First-principles data

La$_3$Rh$_2$In$_3$ (P-1, no. 2), neutral vacancy on the La sublattice (V$_{La}$) (14-fold site), 32-atom cell by r²SCAN+SOC -> density of states within about 0.4 eV of the Fermi level 0.549 states/eV per atom
GaAl$_3$BAs$_5$ (Imm2, no. 44), (100)-oriented surface, 7.7 Å film by HSEsol -> calculated band gap 1.12 eV
Y$_6$C$_2$NTe$_3$ (C2/m, no. 12), (010)-oriented surface, 5.6 Å film by PBEsol -> surface energy 1.42 J/m2
La2NiZnO6 (R-3) by PBEsol -> volume 11.4 Å³/atom